{"compound": "NiCu3", "space_group": "P4/mmm", "system": "(110) surface, 5.3 Å film", "method": "r2SCAN", "work function [eV]": 4.8}